crystal & space group & system & method & remark & result \\
\hline
gaseous Si(OMe)3(OAc) & - & name: (acetato)trimethoxysilane & binary-encounter-Bethe (BEB) theory on G0W0 levels//ωB97X-D3(BJ) & not checked against measurements & Maxwell-averaged electron ionisation rate coefficient ⟨σv⟩ at Te = 2 eV 2.9e-16 m³/s; Maxwell-averaged electron ionisation rate coefficient ⟨σv⟩ at Te = 3 eV 3e-15 m³/s; Maxwell-averaged electron ionisation rate coefficient ⟨σv⟩ at Te = 5 eV 2.4e-14 m³/s; Maxwell-averaged electron ionisation rate coefficient ⟨σv⟩ at Te = 10 eV 1.4e-13 m³/s \\
SiI₂(ads) on HfSi(210) (Si-term., b < c < a) & - & - & rev-vdW-DF2 & - & nearest surface Hf distance from adsorbate I 2.95 Å; shortest adsorbate-surface Si-Si bond length 2.38 Å; nearest surface Hf distance from adsorbate Si 2.62 Å; longest I-Si bond length in the adsorbate 2.77 Å \\
hydroxylated monoclinic HfO₂(001) surface (7.6 bridging OH/nm²) & - & Al atom (in AlCl2; bonded to 2 Cl, and to 3 O of the surface) of the adsorbed product of the step O-H* + AlCl3 → O-AlCl2* + HCl, adsorbate coverage of 0.95 per nm² & r²SCAN ΔSCF on r²SCAN+rVV10 geometries & its lab check passed, but had no case like this; its calibration, in a metal, may not carry over; the product may have lower forms & EB(Al 2p3/2) (adsorbate-free surface E_vac = 0, calibrated to one experimental line) 79.33 eV \\
2H-phase MoS₂ (P63/mmc) with 6.25% substitution of F for S (dopant density 2.3×10²¹ cm⁻³) & - & bulk layered, fixed cell of the undoped crystal (r2SCAN+rVV10), periodic neutral dopants, mirror-only m site, SOC excluded & r²SCAN on r²SCAN+rVV10 geometries & not checked against measurements & theoretical bandgap of the undoped material 1.030 eV \\
GaAs & - & complex formed by a Sn-on-Ga substitution and a Ga-site vacancy, spin magnetic moments of 2 and 1 μB in charge states 0 and -1, respectively & HISS & such values missed their lab check & E_rel (q = 0, from the q = -1 geometry) 0.21 eV; SHR in charge state 0, from the geometry of charge state -1 17; effective phonon energy ħΩ in charge state 0, along the 0/-1 configuration coordinate 12 meV; E_rel (q = -1, from the q = 0 geometry) 0.30 eV; SHR in charge state -1, from the geometry of charge state 0 21; effective phonon energy ħΩ in charge state -1, along the 0/-1 configuration coordinate 14 meV \\
Bi₂O₂Se & I4/mmm, No. 139 & (101) cleavage, anti-ThCr2Si2-type structure, cut between atomic planes 1.10 Å apart, with Bi outermost on both sides & r²SCAN & - & rigid-body separation energy E_sep at a crack opening of 1.4 Å 1.132 J/m^2; rigid-body separation energy E_sep at a crack opening of 1.9 Å 1.381 J/m^2; rigid-body separation energy E_sep at a crack opening of 2.6 Å 1.566 J/m^2; rigid-body separation energy E_sep at a crack opening of 3.6 Å 1.666 J/m^2; energy per unit area to pull the two halves far apart without relaxation 1.707 J/m^2 \\
a regular C-C bond with added F near the interface of SiO2 on the polar faces of 4H-SiC (model 4) & - & 1.1 Å into the 4H-SiC from interface 1, the Si face, (0001), of 4H-SiC against SiO2 & HSE06 & one site in one model; a metastable level; the passivant doesn't stay bonded at the defect; the defect moves or rebonds away from this site; this method missed its lab check & thermodynamic transition level ε(+1/0) relative to the 4H-SiC valence band maximum 1.60 eV \\
gas-phase dissociative ionization e⁻ + GeMe3(SMe) → GeMe2(SMe)⁺ + CH3 + 2 e⁻ & - & - & CCSD(T)//ωB97X-D3(BJ) & not checked against measurements & 0 K thermochemical threshold energy 9.56 eV \\